Calculated properties

[PET-MAD-S 1.6 (machine-learned potential)] RbScTe2 (space group P63/mmc): lowest optical phonon at the zone centre (negative if imaginary) = 32.64 cm⁻¹, mean lattice thermal conductivity at 300 K = 2.883 W/(m K), lattice thermal conductivity across the c axis at 300 K = 3.299 W/(m K), lattice thermal conductivity along the c axis at 300 K = 2.051 W/(m K), mean lattice thermal conductivity at 300 K with a single isotope of each element = 2.920 W/(m K)
[vdW-DF2] trigonal zirconium carbide (Zr₃C₂) (space group P3̄m1): lowest optical phonon at the zone centre (negative if imaginary) = 111.1 cm⁻¹
[hybrid DFT (HSE06)] trigonal calcium iridium rhodium oxide (CaIrRhO₆) (space group P312), on the lattice of BaIrRhO6 (remark: doubtful): lowest optical phonon at the zone centre (negative if imaginary) = -1562 cm⁻¹
[Stillinger-Weber (force field)] trigonal cadmium mercury sulfide (Cd₅Hg₃S₈) (space group P3m1): lowest optical phonon at the zone centre (negative if imaginary) = 26.66 cm⁻¹